YRu2P2 (I4/mmm), r2SCAN structure by r2SCAN + Boltzmann transport with a constant relaxation time (remark: this method missed its lab check on Hall coefficients for a constant mean free path) -> ordinary Hall effect (OHE) coefficient in a weak a-axis magnetic field at 295 K (negative for electrons) 5.33 ×10⁻¹⁰ m³/C, low-field ordinary Hall coeff. (295 K, B ∥ c, n-type negative) 2.57 ×10⁻¹⁰ m³/C, ordinary RH at 295 K (low-field limit, directional average, negative if electron-like) 4.41 ×10⁻¹⁰ m³/C
BaAl2Si2 (Cmcm), structure optimized with r2SCAN, axes chosen so that b > c > a by r2SCAN + Boltzmann transport with a constant mean free path (remark: this method missed its lab check) -> ordinary Hall effect (OHE) coefficient in a weak a-axis magnetic field at 295 K (negative for electrons) 0.243 ×10⁻¹⁰ m³/C, normal Hall coefficient at 295 K (low field along b, negative for n-type conduction) -28.0 ×10⁻¹⁰ m³/C, low-field ordinary Hall coeff. (295 K, B ∥ c, n-type negative) -6.87 ×10⁻¹⁰ m³/C, ordinary RH at 295 K (low-field limit, directional average, negative if electron-like) -11.5 ×10⁻¹⁰ m³/C
D022 Al3Ti (I4/mmm), r2SCAN structure by r2SCAN + Boltzmann transport with a constant mean free path (remark: this method missed its lab check; a component's sign depends on the scattering that is assumed) -> ordinary Hall effect (OHE) coefficient in a weak a-axis magnetic field at 295 K (negative for electrons) 2.07 ×10⁻¹⁰ m³/C, low-field ordinary Hall coeff. (295 K, B ∥ c, n-type negative) 2.57 ×10⁻¹⁰ m³/C, ordinary RH at 295 K (low-field limit, directional average, negative if electron-like) 2.23 ×10⁻¹⁰ m³/C
LaAg3Al2 (P6/mmm), r2SCAN-optimized geometry by r2SCAN + Boltzmann transport with a constant mean free path (remark: this method missed its lab check) -> ordinary Hall effect (OHE) coefficient in a weak a-axis magnetic field at 295 K (negative for electrons) 1.46 ×10⁻¹⁰ m³/C, low-field ordinary Hall coeff. (295 K, B ∥ c, n-type negative) 3.41 ×10⁻¹⁰ m³/C, ordinary RH at 295 K (low-field limit, directional average, negative if electron-like) 2.11 ×10⁻¹⁰ m³/C
SrCo2Al9 (P6/mmm), r2SCAN-optimized geometry by LAK + Boltzmann transport with a constant mean free path (remark: the same calculation in r2SCAN missed its lab check) -> ordinary Hall effect (OHE) coefficient in a weak a-axis magnetic field at 295 K (negative for electrons) 13.0 ×10⁻¹⁰ m³/C, low-field ordinary Hall coeff. (295 K, B ∥ c, n-type negative) 6.12 ×10⁻¹⁰ m³/C, ordinary RH at 295 K (low-field limit, directional average, negative if electron-like) 10.7 ×10⁻¹⁰ m³/C
Lu3Pd2Ga9 (Immm), r2SCAN-optimized geometry with lattice parameters a < b < c by r2SCAN+SOC + Boltzmann transport with a constant relaxation time (remark: the same calculation in r2SCAN missed its lab check on Hall coefficients for a constant mean free path; a component's sign depends on the scattering that is assumed) -> ordinary Hall effect (OHE) coefficient in a weak a-axis magnetic field at 295 K (negative for electrons) 6.38 ×10⁻¹⁰ m³/C, normal Hall coefficient at 295 K (low field along b, negative for n-type conduction) 4.45 ×10⁻¹⁰ m³/C, low-field ordinary Hall coeff. (295 K, B ∥ c, n-type negative) 5.95 ×10⁻¹⁰ m³/C, ordinary RH at 295 K (low-field limit, directional average, negative if electron-like) 5.59 ×10⁻¹⁰ m³/C
CaAu (Cmcm), structure optimized with r2SCAN, axes chosen so that b > c > a by LAK + Boltzmann transport with a constant mean free path (remark: the same calculation in r2SCAN missed its lab check; a component's sign depends on the scattering that is assumed) -> ordinary Hall effect (OHE) coefficient in a weak a-axis magnetic field at 295 K (negative for electrons) -0.495 ×10⁻¹⁰ m³/C, normal Hall coefficient at 295 K (low field along b, negative for n-type conduction) 0.228 ×10⁻¹⁰ m³/C, low-field ordinary Hall coeff. (295 K, B ∥ c, n-type negative) -1.73 ×10⁻¹⁰ m³/C, ordinary RH at 295 K (low-field limit, directional average, negative if electron-like) -0.666 ×10⁻¹⁰ m³/C
SnMo6Se8 (R-3), r2SCAN structure by HSE06 + Boltzmann transport with a constant relaxation time (remark: the same calculation in r2SCAN missed its lab check on Hall coefficients for a constant mean free path; the mean Hall coefficient's sign depends on the scattering that is assumed) -> ordinary Hall effect (OHE) coefficient in a weak a-axis magnetic field at 295 K (negative for electrons) -0.217 ×10⁻¹⁰ m³/C, low-field ordinary Hall coeff. (295 K, B ∥ c, n-type negative) -7.66 ×10⁻¹⁰ m³/C, ordinary RH at 295 K (low-field limit, directional average, negative if electron-like) -2.70 ×10⁻¹⁰ m³/C
MoSi2-type Zr2Pd (I4/mmm), r2SCAN-optimized geometry by PBEsol + Boltzmann transport with a constant mean free path (remark: the same calculation in r2SCAN missed its lab check) -> ordinary Hall effect (OHE) coefficient in a weak a-axis magnetic field at 295 K (negative for electrons) 2.22 ×10⁻¹⁰ m³/C, low-field ordinary Hall coeff. (295 K, B ∥ c, n-type negative) -0.579 ×10⁻¹⁰ m³/C, ordinary RH at 295 K (low-field limit, directional average, negative if electron-like) 1.29 ×10⁻¹⁰ m³/C
Lu4B3C4 (P-1), r2SCAN structure, axes a < b < c by HSE06 + Boltzmann transport with a constant mean free path (remark: the same calculation in r2SCAN missed its lab check; the mean Hall coefficient's sign depends on the scattering that is assumed; so anisotropic that a polycrystal's value can lie far from the mean) -> ordinary RH at 295 K (low-field limit, directional average, negative if electron-like) -0.163 ×10⁻¹⁰ m³/C
MoSi2-type Hf2Cu, r2SCAN-optimized geometry by LAK + Boltzmann transport with a constant mean free path (remark: the same calculation in r2SCAN missed its lab check; a component's sign depends on the scattering that is assumed) -> ordinary Hall effect (OHE) coefficient in a weak a-axis magnetic field at 295 K (negative for electrons) 5.37 ×10⁻¹⁰ m³/C, low-field ordinary Hall coeff. (295 K, B ∥ c, n-type negative) 2.30 ×10⁻¹⁰ m³/C, ordinary RH at 295 K (low-field limit, directional average, negative if electron-like) 4.34 ×10⁻¹⁰ m³/C
CaNi4B (P6/mmm), r2SCAN-optimized geometry by r2SCAN + Boltzmann transport with a constant mean free path (remark: this method missed its lab check; the bands' parts of the mean Hall coefficient nearly cancel, so unequal scattering could change even its sign) -> ordinary Hall effect (OHE) coefficient in a weak a-axis magnetic field at 295 K (negative for electrons) -3.07 ×10⁻¹⁰ m³/C, low-field ordinary Hall coeff. (295 K, B ∥ c, n-type negative) 4.06 ×10⁻¹⁰ m³/C, ordinary RH at 295 K (low-field limit, directional average, negative if electron-like) -0.695 ×10⁻¹⁰ m³/C
α-La3Al11, r2SCAN-optimized geometry with lattice parameters a < b < c by HSE06 + Boltzmann transport with a constant mean free path (remark: the same calculation in r2SCAN missed its lab check; the mean Hall coefficient's sign depends on the scattering that is assumed) -> ordinary Hall effect (OHE) coefficient in a weak a-axis magnetic field at 295 K (negative for electrons) -3.64 ×10⁻¹⁰ m³/C, normal Hall coefficient at 295 K (low field along b, negative for n-type conduction) -0.207 ×10⁻¹⁰ m³/C, low-field ordinary Hall coeff. (295 K, B ∥ c, n-type negative) 0.431 ×10⁻¹⁰ m³/C, ordinary RH at 295 K (low-field limit, directional average, negative if electron-like) -1.14 ×10⁻¹⁰ m³/C
LuAgSn (P-62m), r2SCAN structure by r2SCAN+SOC + Boltzmann transport with a constant mean free path (remark: the same calculation in r2SCAN missed its lab check; so anisotropic that a polycrystal's value can lie far from the mean) -> ordinary Hall effect (OHE) coefficient in a weak a-axis magnetic field at 295 K (negative for electrons) -28.0 ×10⁻¹⁰ m³/C, low-field ordinary Hall coeff. (295 K, B ∥ c, n-type negative) 51.6 ×10⁻¹⁰ m³/C, ordinary RH at 295 K (low-field limit, directional average, negative if electron-like) -1.43 ×10⁻¹⁰ m³/C
Zr6CuBi2 (P-62m), r2SCAN-optimized geometry by r2SCAN+SOC + Boltzmann transport with a constant relaxation time (remark: the same calculation in r2SCAN missed its lab check on Hall coefficients for a constant mean free path; so anisotropic that a polycrystal's value can lie far from the mean) -> ordinary Hall effect (OHE) coefficient in a weak a-axis magnetic field at 295 K (negative for electrons) 0.945 ×10⁻¹⁰ m³/C, low-field ordinary Hall coeff. (295 K, B ∥ c, n-type negative) 30.7 ×10⁻¹⁰ m³/C, ordinary RH at 295 K (low-field limit, directional average, negative if electron-like) 10.9 ×10⁻¹⁰ m³/C
SrIrP (P213), r2SCAN structure by LAK + Boltzmann transport with a constant mean free path (remark: the same calculation in r2SCAN missed its lab check) -> ordinary Hall coefficient R0 in the weak-field limit at 295 K (negative for electron-like carriers) 9.68 ×10⁻¹⁰ m³/C
CoSn-type NiIn by r2SCAN + Boltzmann transport with electron-phonon scattering (remark: this method missed its lab check on Hall coefficients for a constant mean free path; so anisotropic that a polycrystal's value can lie far from the mean) -> ordinary Hall effect (OHE) coefficient in a weak a-axis magnetic field at 295 K (negative for electrons) 1.19 ×10⁻¹⁰ m³/C, low-field ordinary Hall coeff. (295 K, B ∥ c, n-type negative) -7.93 ×10⁻¹⁰ m³/C, ordinary RH at 295 K (low-field limit, directional average, negative if electron-like) -1.85 ×10⁻¹⁰ m³/C, phonon-limited μH at 295 K (from directional averages) 23 cm2/V·s
beta-PdBi, geometry optimized at the r²SCAN level, axis convention b < a < c by PBEsol + Boltzmann transport with a constant mean free path (remark: the same calculation in r2SCAN missed its lab check) -> ordinary Hall effect (OHE) coefficient in a weak a-axis magnetic field at 295 K (negative for electrons) -0.062 ×10⁻¹⁰ m³/C, normal Hall coefficient at 295 K (low field along b, negative for n-type conduction) 1.51 ×10⁻¹⁰ m³/C, low-field ordinary Hall coeff. (295 K, B ∥ c, n-type negative) 1.29 ×10⁻¹⁰ m³/C, ordinary RH at 295 K (low-field limit, directional average, negative if electron-like) 0.915 ×10⁻¹⁰ m³/C
L12 ZrRh3, r2SCAN-optimized geometry by r2SCAN+SOC + Boltzmann transport with a constant mean free path (remark: the same calculation in r2SCAN missed its lab check) -> ordinary Hall coefficient R0 in the weak-field limit at 295 K (negative for electron-like carriers) 1.21 ×10⁻¹⁰ m³/C
Pd4S (P-42_1c), r2SCAN-optimized geometry by HSE06 + Boltzmann transport with a constant mean free path (remark: the same calculation in r2SCAN missed its lab check; the mean Hall coefficient's sign depends on the scattering that is assumed) -> ordinary Hall effect (OHE) coefficient in a weak a-axis magnetic field at 295 K (negative for electrons) 1.65 ×10⁻¹⁰ m³/C, low-field ordinary Hall coeff. (295 K, B ∥ c, n-type negative) 0.738 ×10⁻¹⁰ m³/C, ordinary RH at 295 K (low-field limit, directional average, negative if electron-like) 1.35 ×10⁻¹⁰ m³/C
IrTe2 (C2), geometry optimized at the r²SCAN level, axis convention b < a < c by LAK + Boltzmann transport with a constant mean free path (remark: the same calculation in r2SCAN missed its lab check; without dispersion, so weakly bound layers or chains may lie too far apart; the mean Hall coefficient's sign depends on the scattering that is assumed; so anisotropic that a polycrystal's value can lie far from the mean) -> ordinary RH at 295 K (low-field limit, directional average, negative if electron-like) 5.30 ×10⁻¹⁰ m³/C
TiP2 (Pnma), geometry optimized at the r²SCAN level, axis convention b < a < c by PBEsol + Boltzmann transport with a constant relaxation time (remark: the same calculation in r2SCAN missed its lab check on Hall coefficients for a constant mean free path; so anisotropic that a polycrystal's value can lie far from the mean) -> ordinary Hall effect (OHE) coefficient in a weak a-axis magnetic field at 295 K (negative for electrons) 4.86 ×10⁻¹⁰ m³/C, normal Hall coefficient at 295 K (low field along b, negative for n-type conduction) -19.0 ×10⁻¹⁰ m³/C, low-field ordinary Hall coeff. (295 K, B ∥ c, n-type negative) -5.05 ×10⁻¹⁰ m³/C, ordinary RH at 295 K (low-field limit, directional average, negative if electron-like) -6.39 ×10⁻¹⁰ m³/C
CaNiGeH (P4/nmm), r2SCAN-optimized geometry by r2SCAN + Boltzmann transport with a constant relaxation time (remark: this method missed its lab check on Hall coefficients for a constant mean free path; so anisotropic that a polycrystal's value can lie far from the mean) -> ordinary Hall effect (OHE) coefficient in a weak a-axis magnetic field at 295 K (negative for electrons) 2.10 ×10⁻¹⁰ m³/C, low-field ordinary Hall coeff. (295 K, B ∥ c, n-type negative) -0.953 ×10⁻¹⁰ m³/C, ordinary RH at 295 K (low-field limit, directional average, negative if electron-like) 1.09 ×10⁻¹⁰ m³/C
CsCl-type CaPd by RPBE + Boltzmann transport with electron-phonon scattering (remark: the same calculation in r2SCAN missed its lab check on Hall coefficients for a constant mean free path) -> ordinary Hall coefficient R0 in the weak-field limit at 295 K (negative for electron-like carriers) -3.56 ×10⁻¹⁰ m³/C, lattice-scattering-limited Hall mobility at 295 K 45 cm2/V·s
WC-type MoP, r2SCAN-optimized geometry by PBEsol + Boltzmann transport with a constant mean free path (remark: the same calculation in r2SCAN missed its lab check; the mean Hall coefficient's sign depends on the scattering that is assumed) -> ordinary Hall effect (OHE) coefficient in a weak a-axis magnetic field at 295 K (negative for electrons) 1.66 ×10⁻¹⁰ m³/C, low-field ordinary Hall coeff. (295 K, B ∥ c, n-type negative) -2.18 ×10⁻¹⁰ m³/C, ordinary RH at 295 K (low-field limit, directional average, negative if electron-like) 0.379 ×10⁻¹⁰ m³/C
CaGaN (P4/nmm), r2SCAN structure by r2SCAN + Boltzmann transport with a constant mean free path (remark: this method missed its lab check; so anisotropic that a polycrystal's value can lie far from the mean) -> ordinary Hall effect (OHE) coefficient in a weak a-axis magnetic field at 295 K (negative for electrons) -8.61 ×10⁻¹⁰ m³/C, low-field ordinary Hall coeff. (295 K, B ∥ c, n-type negative) -1.37 ×10⁻¹⁰ m³/C, ordinary RH at 295 K (low-field limit, directional average, negative if electron-like) -6.20 ×10⁻¹⁰ m³/C
YGa6 (P4/nbm), r2SCAN-optimized geometry by r2SCAN+SOC + Boltzmann transport with a constant mean free path (remark: the same calculation in r2SCAN missed its lab check; so anisotropic that a polycrystal's value can lie far from the mean) -> ordinary Hall effect (OHE) coefficient in a weak a-axis magnetic field at 295 K (negative for electrons) -5.61 ×10⁻¹⁰ m³/C, low-field ordinary Hall coeff. (295 K, B ∥ c, n-type negative) 1.14 ×10⁻¹⁰ m³/C, ordinary RH at 295 K (low-field limit, directional average, negative if electron-like) -3.36 ×10⁻¹⁰ m³/C
L21 Cu2TiIn, r2SCAN-optimized geometry by LAK + Boltzmann transport with a constant mean free path (remark: the same calculation in r2SCAN missed its lab check) -> ordinary Hall coefficient R0 in the weak-field limit at 295 K (negative for electron-like carriers) -2.21 ×10⁻¹⁰ m³/C
La4Al5Br2 (Cmmm), relaxed using the r2SCAN functional, c the shortest axis and b the longest by LAK + Boltzmann transport with a constant relaxation time (remark: the same calculation in r2SCAN missed its lab check on Hall coefficients for a constant mean free path; so anisotropic that a polycrystal's value can lie far from the mean) -> ordinary Hall effect (OHE) coefficient in a weak a-axis magnetic field at 295 K (negative for electrons) -16.3 ×10⁻¹⁰ m³/C, normal Hall coefficient at 295 K (low field along b, negative for n-type conduction) -14.7 ×10⁻¹⁰ m³/C, low-field ordinary Hall coeff. (295 K, B ∥ c, n-type negative) -10.9 ×10⁻¹⁰ m³/C, ordinary RH at 295 K (low-field limit, directional average, negative if electron-like) -14.0 ×10⁻¹⁰ m³/C
Hf2Pt3 (I4/mmm), r2SCAN-optimized geometry by PBEsol + Boltzmann transport with a constant relaxation time (remark: the same calculation in r2SCAN missed its lab check on Hall coefficients for a constant mean free path; the lattice has imaginary phonons at 295 K in one or more functionals; a component's sign depends on the scattering that is assumed) -> ordinary Hall effect (OHE) coefficient in a weak a-axis magnetic field at 295 K (negative for electrons) 0.567 ×10⁻¹⁰ m³/C, low-field ordinary Hall coeff. (295 K, B ∥ c, n-type negative) 0.087 ×10⁻¹⁰ m³/C, ordinary RH at 295 K (low-field limit, directional average, negative if electron-like) 0.407 ×10⁻¹⁰ m³/C
fluorite-type AuGa2, r2SCAN-optimized geometry by LAK + Boltzmann transport with a constant relaxation time (remark: the same calculation in r2SCAN missed its lab check on Hall coefficients for a constant mean free path) -> ordinary Hall coefficient R0 in the weak-field limit at 295 K (negative for electron-like carriers) 1.57 ×10⁻¹⁰ m³/C
PbPt2O4 (P-1), r2SCAN structure, axes a < b < c by LAK + Boltzmann transport with a constant mean free path (remark: the same calculation in r2SCAN missed its lab check; so anisotropic that a polycrystal's value can lie far from the mean) -> ordinary RH at 295 K (low-field limit, directional average, negative if electron-like) 2.61 ×10⁻¹⁰ m³/C